Calculated properties

Compound, Space group, Case, Theory, Remark, Result
4H-CSi, -, "sodium substitutional on silicon, 4H polytype, quasicubic silicon site, -3 charge state, defect density 1 × 10²⁰ cm⁻³, without phonon-electron scattering, orientational average", PBEsol (partly with r²SCAN force constants) + T-matrix and Boltzmann transport, "the same calculation in r2SCAN missed its lab check on dopants that give free carriers; the defect's scattering is probably a little low; from a small supercell, whose images affect the defect strongly", "lattice thermal conductivity (T = 300 K, boundary mean free path Λb = 20 nm) 23.8 W/(m K); lattice thermal conductivity (T = 300 K, boundary mean free path Λb = 100 nm) 50.4 W/(m K); lattice thermal conductivity (T = 300 K, boundary mean free path Λb = 1000 nm) 98.9 W/(m K)"
wurtzite AlN, "P63mc, hexagonal", "selenium substitutional on nitrogen, [defect] = 1×10²⁰ cm⁻³, q = -1, ignoring scattering from mobile carriers", r²SCAN + T-matrix and Boltzmann transport, this method missed its lab check on dopants that give free carriers; the defect's scattering is probably a little low, "κL (⊥ c, 300 K) 116 W/(m K); phonon thermal conductivity parallel to the c-axis at T = 300 K 114 W/(m K)"
GaInO4Zn, "R3m, rhombohedral", "zirconium substitutional on zinc, ordered host, defect charge +2, defect density 1E20/cm³, carrier scattering of phonons omitted, direction-averaged", PBEsol (partly with r²SCAN force constants) + T-matrix and Boltzmann transport, "the same calculation in r2SCAN missed its lab check on dopants that give free carriers; the real, disordered material conducts heat much less well", lattice thermal conductivity at 300 K with defect scattering from the mass difference only 22.5 W/(m K)
β-Ga2O3, -, "nickel substitutional on gallium, octahedral Ga site, charge -1, 2 unpaired electrons, no free-carrier scattering, 1e20 defects/cm³, averaged over directions", HSE06 (partly with r²SCAN force constants) + T-matrix and Boltzmann transport, the same calculation in r2SCAN missed its lab check on dopants that give free carriers; leaves out scattering by the defect's spin or reorientation, lattice thermal conductivity at 300 K with defect scattering from the mass difference only 16.2 W/(m K)
alpha-Al2O3, -, "tungsten substitutional on aluminum, defect charge +3, conc. 1E20 cm-3, w/o free-carrier scattering, directional avg.", HSE06 (partly with r²SCAN force constants) + T-matrix and Boltzmann transport, the same calculation in r2SCAN missed its lab check on dopants that give free carriers, lattice thermal conductivity at 300 K with defect scattering from the mass difference only 26.6 W/(m K)
monoclinic HfO2, P21/c, "Mo on Hf's site, charge +2, no free-carrier scattering, 1e20 defects/cm³, axes a < b < c", PBEsol (partly with r²SCAN force constants) + T-matrix and Boltzmann transport, the same calculation in r2SCAN missed its lab check on dopants that give free carriers; the defect's scattering is probably a little low; the host's anharmonic force constants fit less well than usual, lattice thermal conductivity along the a axis at 300 K 11.7 W/(m K); lattice thermal conductivity along the b axis at 300 K 13.4 W/(m K); lattice thermal conductivity perpendicular to the ab plane at 300 K 10.2 W/(m K)
C, "Fd-3m, cubic", "niobium at a substitutional site, charge state +1, off-center Nb, free-carrier scattering neglected, defect concentration 1×10²⁰ cm⁻³", PBEsol (partly with r²SCAN force constants) + T-matrix and Boltzmann transport, "the same calculation in r2SCAN missed its lab check on dopants that give free carriers; from a small supercell, whose images affect the defect strongly", lattice thermal conductivity at 300 K with defect scattering from the mass difference only 561 W/(m K); phonon thermal conductivity at 300 K with defect-induced force-constant changes but no mass difference 757 W/(m K)